Calculated properties

PBEsol predicts that TiZn2Ge (titanium zinc germanide) [P4/mmm] has a bulk modulus K of 119 GPa.
r2SCAN gives the (211) facet of La8GaAl7O24 (lanthanum gallium aluminum oxide) [Pm-3m] an E_surf of 1.94 J/m^2.
r2SCAN0 predicts that Ag8Bi7NbF32 (silver bismuth niobium fluoride) [I4/mmm] has a calculated band-gap energy of 2.58 eV.
r2SCAN+rVV10 gives the Ag2In2Se3S(11-1) surface [C2] an E_surf of 0.49 J/m^2.
HSEsol gives WN2 (tungsten dinitride) [P6422] a net magnetization of 0.00 Bohr magnetons per atom.
r2SCAN gives Y7TaSi8O28 [P1] (remark: the magnetic order is undecided) a net magnetization of 0.05 Bohr magnetons per atom.
r2SCAN gives interstitial Ag in Ba4Nb2O9 [P63/m] an Ag binding energy (one added atom) of -2.91 eV, a relaxation volume of one Ag interstitial of 6.7 Å3 and a Δμ_tot of the cell upon incorporation of a single Ag atom of 1 μB.
r2SCAN+rVV10 gives La2MgAl3 intermetallic [R-3m] a volume per atom of 23.3 A^3/atom.
r2SCAN predicts that Mg2Rh3In intermetallic [P-3m1] has an E_f of -0.56 eV/atom.
r2SCAN gives the (110) surface of HfNiPb [F-43m] (no spin) a WF of 4.24 eV.
r2SCAN gives Fe53Ni [R32] a maximum local magnetic moment of 3.11 μB, a spontaneous magnetization of 2.60 T, a magnitude of the spin polarisation P at the Fermi energy of 51 % and an energy of the lowest non-ferromagnetic order relative to the ferromagnetic state of 41 meV per magnetic atom.
r2SCAN predicts that ScTaN2 (scandium tantalum nitride) [P4/mmm] has a bulk modulus K of 287 GPa.